| Formula | Space group | Method | Result |
|---|---|---|---|
| C7H14BiNO2S2 | P2_1, monoclinic | r2SCAN + spin-orbit coupling | spin-splitting energy ΔE (VB) 9 meV; conduction-band spin splitting 210 meV; conduction-band spin-splitting coefficient α 0.72 eV Å |
| Y2CBr2 | P-3m1, trigonal | r2SCAN + spin-orbit coupling | spin-splitting energy ΔE (VB) 0.00 meV; valence-band linear Rashba/Dresselhaus spin-splitting coefficient 0.00 eV Å; conduction-band spin splitting 0.00 meV; conduction-band spin-splitting coefficient α 0.00 eV Å |
| AcI2Cl | Cmcm | r2SCAN + spin-orbit coupling | spin-splitting energy ΔE (VB) 0.00 meV; valence-band linear Rashba/Dresselhaus spin-splitting coefficient 0.00 eV Å; conduction-band spin splitting 0.00 meV; conduction-band spin-splitting coefficient α 0.00 eV Å |
| YCsGeS4 | P2_1/m, monoclinic | r2SCAN + spin-orbit coupling | spin-splitting energy ΔE (VB) 0.00 meV; valence-band linear Rashba/Dresselhaus spin-splitting coefficient 0.00 eV Å; conduction-band spin splitting 0.00 meV; conduction-band spin-splitting coefficient α 0.00 eV Å |
| BiFrO2 | C2/c, monoclinic | r2SCAN + spin-orbit coupling | spin-splitting energy ΔE (VB) 0.00 meV; valence-band linear Rashba/Dresselhaus spin-splitting coefficient 0.00 eV Å; conduction-band spin splitting 0.00 meV; conduction-band spin-splitting coefficient α 0.00 eV Å |
| PaTlSiO5 | C2/c, monoclinic | r2SCAN + spin-orbit coupling | spin-splitting energy ΔE (VB) 0.00 meV; valence-band linear Rashba/Dresselhaus spin-splitting coefficient 0.00 eV Å; conduction-band spin splitting 0.00 meV; conduction-band spin-splitting coefficient α 0.00 eV Å |
| Cs2K5O2Br3 | I4/mmm | r2SCAN + spin-orbit coupling | spin-splitting energy ΔE (VB) 0.00 meV; valence-band linear Rashba/Dresselhaus spin-splitting coefficient 0.00 eV Å; conduction-band spin splitting 0.00 meV; conduction-band spin-splitting coefficient α 0.00 eV Å |
| PuRb2Cs2O6 | C2/m, monoclinic | r2SCAN + spin-orbit coupling | spin-splitting energy ΔE (VB) 0.00 meV; valence-band linear Rashba/Dresselhaus spin-splitting coefficient 0.00 eV Å; conduction-band spin splitting 0.00 meV; conduction-band spin-splitting coefficient α 0.00 eV Å |